Calculated properties

[HSE06-D3(BJ)//r²SCAN+rVV10] AlF3 in amorphous form, reaction Al* + 3 F* + Hacac(g) → Al vacancy + AlF2(acac)(g) + HF(g) at a top Al atom (originally bonded to 5 F), lateral cell area of 1.39 nm² (remark: r2SCAN+rVV10 missed its lab check on which materials etch; one site of one small amorphous model): overall ΔE per removed atom = 2.74 eV
[HSE06-D3(BJ)//r²SCAN+rVV10] clean w-ZnO(10-10), reaction Zn* + 2 Htfac(g) → Zn vacancy holding 2 H + Zn(tfac)2(g) (tfac = trifluoroacetylacetonate) at a top Zn atom (originally bonded to 3 O), lateral cell area of 1.34 nm² (remark: r2SCAN+rVV10 missed its lab check on which materials etch): overall ΔE per removed atom = -0.88 eV
[HSE06-D3(BJ)//r²SCAN+rVV10] InF3(01-12), reaction In* + 3 F* + HBr(g) → In vacancy + InF2Br(g) + HF(g) at a top In atom (originally bonded to 6 F), 1.17 nm² cell (remark: r2SCAN+rVV10 missed its lab check on which materials etch): overall ΔE per removed atom = 3.89 eV
[HSE06-D3(BJ)//r²SCAN+rVV10] bulk GaF3 crystal in R-3c, etch reaction GaF3(s) + 3 Hacac(g) → Ga(acac)3(g) + 3 HF(g) (remark: only r2SCAN+rVV10 has a lab check's verdict): overall ΔE per removed atom = 1.37 eV
[ωB97M-V//r²SCAN+rVV10] CoCl2 surface with (10-14) orientation, reaction Co* + 2 Cl* + NMe3(g) → Co vacancy + CoCl2(NMe3)(g) at a top Co atom (originally bonded to 5 Cl), lateral cell area of 1.49 nm² (remark: not checked against measurements): overall ΔE per removed atom = 1.75 eV
[rev-vdW-DF2//r²SCAN+rVV10] HfF4(100) with one added HfF4 unit, reaction Hf* + 4 F* + 3 SiCl4(g) → HfFCl3(g) + 3 SiFCl3(g) at the added Hf atom (originally bonded to 6 F), lateral cell area of 1.52 nm² (remark: r2SCAN+rVV10 missed its lab check on which materials etch): overall ΔE per removed atom = 0.58 eV
[HSE06-D3(BJ)//r²SCAN+rVV10] SnF4 surface with (001) orientation, reaction Sn* + 4 F* + 2 SiCl4(g) → Sn vacancy + SnF2Cl2(g) + 2 SiFCl3(g) at a top Sn atom (originally bonded to 6 F), lateral cell area of 1.65 nm² (remark: r2SCAN+rVV10 missed its lab check on which materials etch): overall ΔE per removed atom = 2.21 eV
[r²SCAN+rVV10] fluorinated bixbyite In2O3(111), with 3.4 F per nm², reaction In* + 3 F* + 2 SiCl4(g) → In vacancy + InFCl2(g) + 2 SiFCl3(g) at a top In atom (originally bonded to 3 O and 3 F), 1.78 nm² cell (remark: this method missed its lab check on which materials etch): overall ΔE per removed atom = 4.30 eV
[rev-vdW-DF2//r²SCAN+rVV10] fluorinated α-Al2O3(0001) with 15.3 F/nm², reaction Al* + 3 F* + 2 CH3CN(g) → Al vacancy + AlF3(CH3CN)2(g) at a top Al atom (originally bonded to 3 O and 3 F), lateral cell area of 1.37 nm² (remark: not checked against measurements): overall ΔE per removed atom = 2.28 eV
[RPBE//r²SCAN+rVV10] amorphous HfF4, reaction Hf* + 4 F* + 2 HI(g) → Hf vacancy + HfF2I2(g) + 2 HF(g) at a top Hf atom (originally bonded to 6 F), 1.39 nm² cell (remark: r2SCAN+rVV10 missed its lab check on which materials etch; one site of one small amorphous model): overall ΔE per removed atom = 1.43 eV
[HSE06-D3(BJ)//r²SCAN+rVV10] bulk Ga2O3 crystal in C2/m, etch reaction 1/2 Ga2O3(s) + 3 HCOOH(g) → Ga(HCOO)3(g) + 1.5 H2O(g) (remark: only r2SCAN+rVV10 has a lab check's verdict): overall ΔE per removed atom = 0.65 eV
[RPBE//r²SCAN+rVV10] fluorinated monoclinic ZrO2(-111) surface at a F coverage of 18.0 nm⁻², reaction Zr* + 4 F* + TMEDA(g) → Zr vacancy + ZrF4(TMEDA)(g) (TMEDA = tetramethylethylenediamine) at a top Zr atom (originally bonded to already come out onto the surface, 6.4 Å from its site, and has 6 F), rebuilt surface, 1.33 nm² simulation cell (remark: not checked against measurements; the surface has many rebuilt forms, and lower ones may exist; the surface is metastable, as it has a lower form): overall ΔE per removed atom = 0.00 eV
[RPBE//r²SCAN+rVV10] ZnF2(110), reaction Zn* + 2 F* + HCl(g) → Zn vacancy + ZnFCl(g) + HF(g) at a top Zn atom (originally bonded to 5 F), 1.65 nm² cell (remark: r2SCAN+rVV10 missed its lab check on which materials etch): overall ΔE per removed atom = 1.20 eV
[RPBE//r²SCAN+rVV10] bare bixbyite Y2O3(111), reaction Y* + 3 HCl(g) + NH3(g) → Y vacancy holding 3 H + YCl3(NH3)(g) at a top Y atom (originally bonded to 5 O), 1.94 nm² cell (remark: not checked against measurements): overall ΔE per removed atom = -1.91 eV
[ωB97M-V//r²SCAN+rVV10] SrF2 surface with (111) orientation, reaction Sr* + 2 F* + pyridine(g) → Sr vacancy + SrF2(py)(g) (py = pyridine) at a top Sr atom (originally bonded to 7 F), lateral cell area of 1.29 nm² (remark: not checked against measurements): overall ΔE per removed atom = 5.91 eV
[RPBE//r²SCAN+rVV10] bulk SnO2 crystal in P42/mnm, etch reaction SnO2(s) + 4 Hhfac(g) → Sn(hfac)4(g) + 2 H2O(g) (remark: only r2SCAN+rVV10 has a lab check's verdict): overall ΔE per removed atom = 1.14 eV